{"compound": "SiOS", "space_group": "I212121, orthorhombic", "method": "the RPA on formation and cohesion (on r2SCAN's orbitals)", "random-phase-approximation (RPA) formation energy [eV atom⁻¹]": -1.81, "atomisation energy per atom within the random phase approximation (RPA) [eV atom⁻¹]": 5.02}
{"compound": "La2MgNiO5", "space_group": "C2/c, monoclinic", "method": "r2SCAN+U", "heat of formation [eV atom⁻¹]": -2.95}
{"compound": "BeSi2Sb2", "space_group": "F222, orthorhombic", "method": "r2SCAN+rVV10", "atomic volume [Å³/atom]": 23.3}
{"compound": "K2LiSb3O9", "space_group": "Pnn2, orthorhombic", "method": "r2SCAN", "heat of formation [eV atom⁻¹]": -1.77}
{"compound": "Ti3C", "space_group": "P3m1", "method": "r2SCAN", "heat of formation [eV atom⁻¹]": -0.54}
{"compound": "LaSc3InN5", "space_group": "P3, trigonal", "method": "r2SCAN", "heat of formation [eV atom⁻¹]": -1.52}
{"compound": "TaRh3Si", "space_group": "Cmmm, orthorhombic", "method": "r2SCAN", "heat of formation [eV atom⁻¹]": -0.60}
{"compound": "MgHfMn2", "space_group": "P1, triclinic", "method": "r2SCAN", "heat of formation [eV atom⁻¹]": -0.10}
{"compound": "delta-NiIn", "space_group": "Pm-3m, cubic", "method": "r2SCAN", "crystallographic density D_x [g/cc]": 9.54, "E_coh [eV atom⁻¹]": 3.64, "density of states at the Fermi energy [per eV per atom]": 0.426}
{"compound": "Ti7WN8", "space_group": "Fm-3m, cubic", "method": "r2SCAN", "K_0 [GPa]": 309}
{"compound": "Bi4As2S3", "space_group": "P-3m1, trigonal", "method": "r2SCAN+rVV10", "crystallographic density D_x [g/cc]": 7.38, "energy relative to competing phases [meV per atom]": 30, "E_coh [eV atom⁻¹]": 3.08, "density of states at the Fermi energy [per eV per atom]": 0.10}
{"compound": "B2AsP", "space_group": "I-42d, tetragonal", "method": "r2SCAN", "heat of formation [eV atom⁻¹]": -0.29}
{"compound": "Nb4BeSi", "space_group": "P4/mcc, tetragonal", "system": "(1 0 2) surface plane", "method": "r2SCAN", "electron work function [eV]": 4.07}
{"compound": "Sc2SeS2", "space_group": "C2/c, monoclinic", "method": "HSE06", "calculated lowest direct bandgap [eV]": 2.44}
{"compound": "Ba3Ca2O5", "space_group": "P3", "method": "r2SCAN", "net spin moment [μB/atom]": 0.00}
{"compound": "BaRh4Si4", "space_group": "I4/m, tetragonal", "method": "r2SCAN", "calculated VBM–CBM gap [eV]": 0.00}